1. cadmium selenide (CdSe) [P63/mmc]: PET-OMat-S (machine-learned potential) GH 8.68 GPa, Hill-averaged Young's modulus 24.86 GPa, elastic stiffness constant C11 80.62 GPa, elastic stiffness constant C12 53.70 GPa, elastic stiffness constant C13 43.10 GPa, elastic stiffness constant C33 103.1 GPa; vs measured: CdSe (P63mc): shear modulus = 15 GPa (polycrystal, 298 K), Young's modulus = 42 GPa
2. Sc2AgCu2 [I4/mmm]: GGA-PBEsol bulk modulus 103 GPa
3. LiCd2GaSe3S [Cc]: HSE06 hybrid DFT D_calc 4.682 g cm⁻³, ⟨dNN⟩ 2.436 Å, lattice constant a 12.04 Å, lattice parameter b 8.199 Å, unit-cell edge length c 8.199 Å, lattice parameter β (conventional cell) 90.16 deg
4. Ti4Mo [R-3m]: r2SCAN meta-GGA bulk modulus 136 GPa
5. TlInB2O6 [R-3]: GGA-PBEsol hole effective mass (harmonic mean over directions) 1.447 m_e
6. PtRhNi [P3m1]: r2SCAN meta-GGA net spin moment 0.8 Bohr magnetons per atom
7. cadmium orthogermanate (Cd2GeO4) [I4/mmm]: MACE-MPA-0 (machine-learned potential) lowest zone-centre optic mode frequency (negative when imaginary) -108.1 cm^-1
8. Nb2N [P42/mnm]: rSCAN (remark: doubtful: it includes the strain energy of another functional's geometry) heat of formation -1.0 eV atom⁻¹; vs measured: Nb2N (phase not stated): formation enthalpy = -253.1 kJ/mol, or -0.8744 eV/atom (298 K)
9. Cu2SiSe3 [Cc], -0.8% biaxial strain in the (010) plane: N12-SX theoretical lowest direct bandgap 1.518 eV
10. Mg3Pd4Hg2 [P-3m1]: HSE06 hybrid DFT theoretical electronic band gap 0.0 eV
11. TaPt6Ga [P4/mmm]: GGA-PBEsol elastic stiffness constant C33 358.9 GPa, elastic stiffness constant C44 112.2 GPa, ν (Hill average) 0.331, aggregate compressional wave velocity VP 4.496 km/s, vt (polycrystal) 2.259 km/s, Debye temperature derived from elastic moduli 305.0 K
12. Cr2S3Se [P3m1], +1% biaxial strain in the (0001) plane: r2SCAN+rVV10 mean atomic volume 17 Å³ per atom
13. 2H-tungsten disulfide [P63/mmc]: rev-vdW-DF2 bulk modulus 60 GPa; vs measured: bulk modulus = 61 GPa
14. Nb8Rh [Fmmm]: r2SCAN+SOC DOS within ~0.2 eV of EF 0.883 states/eV per atom
15. molybdenum ditelluride (MoTe2) [P21/m], at 0.5 GPa: PBEsol+DMFT long-time d-shell moment in the paramagnet (maximum over sites) 0.085 Bohr magnetons, maximum instantaneous local moment of a d shell 1.752 Bohr magnetons, QP mass enhancement 1.069
16. YRh2GeP [I4mm]: DFT-LDA DOS within ~0.2 eV of EF 0.566 states/eV per atom
17. VAu4 [C2/m], -2.4% biaxial strain in the (001) plane: optB86b-vdW net spin moment 0.0 Bohr magnetons per atom; vs measured: unstrained VAu4 (phase not stated): saturation moment per atom = 0.166 μB (4.2 K, at 44 kOe, ordered by annealing under compression)
18. Zr4MoCo [I422], on the lattice of Zr4FeCo: r2SCAN meta-GGA ⟨dNN⟩ 2.716 Å, ⟨dNN⟩ (Mo site, 10-fold coordination) 2.740 Å
19. Li8Hg [I4/mmm]: r2SCAN meta-GGA (remark: doubtful: two programs disagree under PBEsol) ⟨dNN⟩ 2.823 Å
20. CsKAu2Cl8 [C2], +4.5% shear strain between [010] and [001]: GGA-PBEsol theoretical electronic band gap 2.0 eV
21. Sr3NiSb2O9 [P-3m1]: revTPSS (remark: doubtful: it includes the strain energy of another functional's geometry) heat of formation -2.1 eV atom⁻¹
22. PdCoPt2 [P4/mmm]: PBEsol+DMFT long-time d-shell moment in the paramagnet (maximum over sites) 1.735 Bohr magnetons, maximum instantaneous local moment of a d shell 1.954 Bohr magnetons
23. Mo4CrSi3 [I4/mcm]: MACE-MPA-0 (machine-learned potential) (remark: without LO-TO splitting) top zone-centre optical mode 378 cm^-1
24. Ba2Hg2PBiO [Cm]: r2SCAN meta-GGA (remark: doubtful: the cells may differ in a second way, such as a distortion that only some of them made, so their differences needn't come from the stated change) D_calc 7.478 g cm⁻³, ⟨dNN⟩ 2.549 Å, lattice constant a 13.02 Å, lattice parameter b 4.492 Å, unit-cell edge length c 7.422 Å, lattice parameter β (conventional cell) 107.5 deg
25. NbZr3Se6Te2 [P3m1]: rev-vdW-DF2 heat of formation -1.0 eV atom⁻¹
26. Y2Al3Si2 [C2/m], -3.6% biaxial strain in the (100) plane, other dimensions held: HISS theoretical electronic band gap 0.0 eV
27. ScTiRu6B [I-4m2]: r2SCAN meta-GGA lattice constant a 5.597 Å, unit-cell edge length c 7.942 Å, D_calc 9.479 g cm⁻³, ⟨dNN⟩ 2.244 Å
28. La5As4Sb [I4/mmm], +1.5% biaxial strain in the (001) plane: r2SCAN meta-GGA lattice constant a 4.506 Å, unit-cell edge length c 31.19 Å, D_calc 5.853 g cm⁻³, ⟨dNN⟩ 3.081 Å, d_min(La–first shell) 3.039 Å, maximum first-shell bond length around lanthanum 3.236 Å
29. K2HgSiSSe3 [Cm]: MACE-MPA-0 (machine-learned potential) mean atomic volume 31 Å³ per atom
30. α-arsenic, -2% uniaxial strain along [1-100]: PET-OMAD-S+D3(BJ) (machine-learned potential) (remark: doubtful: it relaxed to a cell whose proportions differ from the given one's by over 8%) E_strain 2.391 meV per atom, σ (uniaxial, tension positive) -1.927 GPa
31. MgPd4Ag4 [I4/mmm]: PET-OMat-S (machine-learned potential) (remark: without LO-TO splitting) top zone-centre optical mode 230 cm^-1
32. NaBaVF6 [P312], +0.5% biaxial strain in the (0001) plane: GGA-PBEsol (remark: doubtful: the gap is so narrow that the bands may be crossed or inverted) theoretical electronic band gap 0.1 eV